Ca2Pd2Au15 (space group R-3m) was studied in r2SCAN meta-GGA, where its average atomic basin volume of calcium from Bader analysis equals 14.6 Å3, its average atomic basin volume of palladium from Bader analysis equals 18.2 Å3 and its average atomic basin volume of gold from Bader analysis equals 20.0 Å3. Within r2SCAN meta-GGA, Mg2ZrIn4 (space group I4/mmm, No. 139) is found to have an average atomic basin volume of magnesium from Bader analysis of 7.7 Å3, an average atomic basin volume of zirconium from Bader analysis of 19.5 Å3 and an average atomic basin volume of indium from Bader analysis of 33.4 Å3.